First-principles data

According to r2SCAN+rVV10 with its own Born charges and ε∞, B1 BaO (stress-free, space group Fm-3m, pseudocubic axes a ≤ b ≤ c, single domain at 0 K and fixed strain) (remark: the soft mode is very sensitive to the pseudopotentials) has a static dielectric constant along a of 51.0, a b-axis static k value of 51.0 and a static relative permittivity along the c axis of 51.0.
According to r2SCAN+rVV10 with PBEsol's Born charges and ε∞, the rutile phase of GeO2 (stress-free, space group P42/mnm, the ideal rutile cell's axes a ≤ b, single domain at 0 K and fixed strain) (remark: this method missed its lab check) has a static dielectric constant along a of 13.9, a b-axis static k value of 13.9 and a static relative permittivity along the c axis of 10.6.
According to DFT (LDA), perovskite SrCeO3 (stress-free, space group Pnma, pseudocubic axes a ≤ b ≤ c, single domain at 0 K and fixed strain) has a static dielectric constant along a of 31.0, a b-axis static k value of 20.8 and a static relative permittivity along the c axis of 20.8.
According to DFT-PBEsol, B1 MgO (stress-free, space group Fm-3m, pseudocubic axes a ≤ b ≤ c, single domain at 0 K and fixed strain) (remark: this method missed its lab check; r2SCAN+rVV10 misses the rise in permittivity seen in real (Be,Mg)O films) has a static dielectric constant along a of 10.1, a b-axis static k value of 10.1 and a static relative permittivity along the c axis of 10.1.
According to r2SCAN+rVV10 with its own Born charges and ε∞, the rutile phase of TiO2 ((110) film clamped to the lattice of MoO2, space group Imma, the ideal rutile cell's axes a ≤ b, single domain at 0 K and fixed strain) (remark: this method missed its lab check; undoped rutile TiO2 comes out much too soft) has a static dielectric constant along a of 50.9, a b-axis static k value of 50.9 and a static relative permittivity along the c axis of 83.0.
At the r2SCAN+rVV10 with its own Born charges and ε∞ level, the 4-formula-unit SrTiO3 perovskite supercell with 1 Ba substituted for Sr ((001) film at +3% biaxial strain, space group Pmm2, pseudocubic axes a ≤ b, single domain at 0 K and fixed strain) (remark: this method missed its lab check; for one orientation of the dopants; the cell is polar, so this may be a frozen ferroelectric's response; its symmetry isn't settled; omits the quantum motion that keeps real SrTiO3 non-polar) shows a static dielectric constant along a of 40.7, a b-axis static k value of 40.7 and a static relative permittivity along the c axis of 62.7.
At the r2SCAN+rVV10 with its own Born charges and ε∞ level, Ruddlesden-Popper Sr3Ti2O7 with 2 Zr for Ti in 2 formula units (lowest arrangement found, stress-free, space group P21/m, the ideal Ruddlesden-Popper cell's axes a ≤ b, single domain at 0 K and fixed strain) (remark: this method missed its lab check; functionals disagree on whether it's polar; its symmetry isn't settled) shows a static dielectric constant along a of 54.6, a b-axis static k value of 54.6 and a static relative permittivity along the c axis of 21.8.
According to r2SCAN+rVV10 with its own Born charges and ε∞, SrSnO3 perovskite (biaxially strained (001) film, ε = +3%, Pnma structure, apc ≤ bpc, single domain, clamped (constant strain), T = 0 K) (remark: not checked against measurements) has a static dielectric constant along a of 19.0, a b-axis static k value of 19.0 and a static relative permittivity along the c axis of 14.2.
At the r2SCAN+rVV10 with PBEsol's Born charges and ε∞ level, Ruddlesden-Popper Sr4Hf3O10 (stress-free, space group P21/c, the ideal Ruddlesden-Popper cell's axes a ≤ b, single domain at 0 K and fixed strain) (remark: the Ruddlesden-Popper cell can't hold tilts that may lower it) shows a static dielectric constant along a of 28.0, a b-axis static k value of 28.0 and a static relative permittivity along the c axis of 18.9.
According to r2SCAN+rVV10 with its own Born charges and ε∞, LaLuO3 perovskite (biaxially strained (001) film, ε = 0%, Pnma structure, apc ≤ bpc, single domain, clamped (constant strain), T = 0 K) (remark: not checked against measurements) has a static dielectric constant along a of 27.0, a b-axis static k value of 32.2 and a static relative permittivity along the c axis of 27.0.
At the DFT (LDA) level, NdLuO3 perovskite (space group Pnma, unstressed, pseudo-cubic axes ordered a ≤ b ≤ c, fixed-strain monodomain response at 0 K) shows a static dielectric constant along a of 22.0, a b-axis static k value of 22.0 and a static relative permittivity along the c axis of 26.8.
At the r2SCAN+rVV10 with PBEsol's Born charges and ε∞ level, RP Ba4Zr3O10 (stress-free, space group I4/mmm, the ideal Ruddlesden-Popper cell's axes a ≤ b, single domain at 0 K and fixed strain) shows a static dielectric constant along a of 44.7, a b-axis static k value of 44.7 and a static relative permittivity along the c axis of 27.5.